As measured, ZrS2 (P-3m1) has a band gap of 1.7 eV. According to HSE06, ZrS₂ (C2/m) has a computed bandgap of 1.82 eV. According to HSE06+D3(BJ), ZrSHCl (R3m) has a computed bandgap of 3.02 eV. According to HSE06, AgRhS₂ (R3̄m) has a computed bandgap of 1.72 eV. At the HSE06 level, LiZrIrSi (F4̄3m) shows a computed bandgap of 2.18 eV. According to CAM-B3LYP, KNa₂TlBrCl₃ (Pm) has a computed bandgap of 7.19 eV. According to RS-DDH, KSrRhF6 (P312) (+1.5% biaxial strain in the (11-20) plane, other dimensions held) has a computed bandgap of 7.37 eV. At the PBEsol level, Tl₆WO₁₂ (R3̄) (cell parameters taken from Sc₆WO₁₂) shows a computed bandgap of 0.87 eV. According to r²SCAN, Ba3Al3Ge2SbO14 (P321) has a computed bandgap of 4.39 eV.